First-principles data

transition-state theory on PBEsol predicts that the Sb monomer at an A step (square microfacet) on Pt(111) (remark: the same calculation in r2SCAN+rVV10 missed its lab check on barriers) has a hopping rate per path along the step edge, at its foot, at 25 °C of 13 s⁻¹, a hopping rate per path along the step edge, at its foot, at 100 °C of 2400 s⁻¹, a hopping rate per path along the step edge, at its foot, at 250 °C of 970000 s⁻¹ and a hopping rate per path along the step edge, at its foot, at 400 °C of 2.7e+07 s⁻¹. transition-state theory on PBEsol with r²SCAN+rVV10's prefactor gives Mn/Au(111) (single adatom, B step, triangular microfacet) (remark: the same calculation in r2SCAN+rVV10 missed its lab check on barriers; the adatom is metastable, as it's lower once it enters or rearranges the surface) a hopping rate per path along the step edge, at its foot, at 25 °C of 2.9e+07 s⁻¹, a hopping rate per path along the step edge, at its foot, at 100 °C of 2.8e+08 s⁻¹, a hopping rate per path along the step edge, at its foot, at 250 °C of 3.7e+09 s⁻¹ and a hopping rate per path along the step edge, at its foot, at 400 °C of 1.5e+10 s⁻¹. transition-state theory on RPBE with PBEsol's prefactor gives the Ni monomer at an A step (square microfacet) on Ti(0001) (remark: the same calculation in r2SCAN+rVV10 missed its lab check on barriers) a hopping rate per path along the step edge, at its foot, at 25 °C of 1.6e+06 s⁻¹, a hopping rate per path along the step edge, at its foot, at 100 °C of 3e+07 s⁻¹, a hopping rate per path along the step edge, at its foot, at 250 °C of 8.6e+08 s⁻¹ and a hopping rate per path along the step edge, at its foot, at 400 °C of 5.5e+09 s⁻¹. transition-state theory on PBEsol with r²SCAN+rVV10's prefactor predicts that a single Zn adatom at an A step (with a square microfacet) of Cu(111) (remark: the same calculation in r2SCAN+rVV10 missed its lab check on barriers) has a hopping rate per path along the step edge, at its foot, at 25 °C of 7.2e+07 s⁻¹, a hopping rate per path along the step edge, at its foot, at 100 °C of 6.3e+08 s⁻¹, a hopping rate per path along the step edge, at its foot, at 250 °C of 7.5e+09 s⁻¹ and a hopping rate per path along the step edge, at its foot, at 400 °C of 3e+10 s⁻¹. transition-state theory on r²SCAN+rVV10 with PBEsol's prefactor predicts that a single W adatom at an A step (with a square microfacet) of Pd(111) (remark: this method missed its lab check on barriers; the adatom is metastable, as it's lower once it enters or rearranges the surface; the slab's magnetism may be an artefact) has a hopping rate per path along the step edge, at its foot, at 25 °C of 3.2e-05 s⁻¹, a hopping rate per path along the step edge, at its foot, at 100 °C of 0.084 s⁻¹, a hopping rate per path along the step edge, at its foot, at 250 °C of 670 s⁻¹ and a hopping rate per path along the step edge, at its foot, at 400 °C of 98000 s⁻¹. transition-state theory on r²SCAN+rVV10 with PBEsol's prefactor gives Fe adatom at a close-packed Rh(100) step (remark: this method missed its lab check on barriers; the program warned about an electronic state; the slab's magnetism may be an artefact) a hopping rate per path along the step edge, at its foot, at 25 °C of 37 s⁻¹, a hopping rate per path along the step edge, at its foot, at 100 °C of 6700 s⁻¹, a hopping rate per path along the step edge, at its foot, at 250 °C of 2.5e+06 s⁻¹ and a hopping rate per path along the step edge, at its foot, at 400 °C of 6.7e+07 s⁻¹. transition-state theory on r²SCAN+rVV10 gives a single Cu adatom at an A step (with a square microfacet) of Mg(0001) (remark: this method missed its lab check on barriers; the adatom is metastable, as it's lower once it enters or rearranges the surface) a hopping rate per path along the step edge, at its foot, at 25 °C of 1200 s⁻¹, a hopping rate per path along the step edge, at its foot, at 100 °C of 94000 s⁻¹, a hopping rate per path along the step edge, at its foot, at 250 °C of 1.4e+07 s⁻¹ and a hopping rate per path along the step edge, at its foot, at 400 °C of 2.3e+08 s⁻¹. transition-state theory on RPBE with r²SCAN+rVV10's prefactor gives the Bi monomer at an A step (square microfacet) on Ir(111) (remark: the same calculation in r2SCAN+rVV10 missed its lab check on barriers) a hopping rate per path along the step edge, at its foot, at 25 °C of 910 s⁻¹, a hopping rate per path along the step edge, at its foot, at 100 °C of 69000 s⁻¹, a hopping rate per path along the step edge, at its foot, at 250 °C of 9.7e+06 s⁻¹ and a hopping rate per path along the step edge, at its foot, at 400 °C of 1.5e+08 s⁻¹. transition-state theory on PBEsol with r²SCAN+rVV10's prefactor predicts that Ru/Os(0001) (single adatom, B step, triangular microfacet) (remark: the same calculation in r2SCAN+rVV10 missed its lab check on barriers; functionals disagree on its spin) has a hopping rate per path along the step edge, at its foot, at 25 °C of 1.8 s⁻¹, a hopping rate per path along the step edge, at its foot, at 100 °C of 440 s⁻¹, a hopping rate per path along the step edge, at its foot, at 250 °C of 240000 s⁻¹ and a hopping rate per path along the step edge, at its foot, at 400 °C of 7.9e+06 s⁻¹. transition-state theory on PBEsol gives a single Fe adatom at an A step (with a square microfacet) of Ru(0001) (remark: the same calculation in r2SCAN+rVV10 missed its lab check on barriers) a hopping rate per path along the step edge, at its foot, at 25 °C of 0.29 s⁻¹, a hopping rate per path along the step edge, at its foot, at 100 °C of 140 s⁻¹, a hopping rate per path along the step edge, at its foot, at 250 °C of 160000 s⁻¹ and a hopping rate per path along the step edge, at its foot, at 400 °C of 7.9e+06 s⁻¹.